Calculated properties

compound, functional, remark, result
cubic Al(111)/rhombohedral GeSb2Te4(0001), r²SCAN+rVV10, this method failed a lab check: work of separation, separation work 0.534 J/m²
P63/mmc InSe(0001) on R-3m Bi2Se3(0001), r²SCAN+rVV10, -, separation work 0.276 J/m²; minimum interfacial distance 3.69 Å; interfacial dipole shift -0.0184 eV